Calculated properties

BaCa4Te5 (space group R-3m) by r²SCAN+rVV10 → total magnetic moment per atom 0.00 μB per atom
orthorhombic As2O5 by r²SCAN+rVV10 → total magnetic moment per atom 0.00 μB per atom
Ba4Pu2HfO10 (space group P21/c) by r²SCAN+rVV10 (remark: the magnetic order is undecided) → total magnetic moment per atom 0.00 μB per atom
Ba3Sc2Te2O12 (space group P42/mcm) by r2SCAN meta-GGA → total magnetic moment per atom 0.00 μB per atom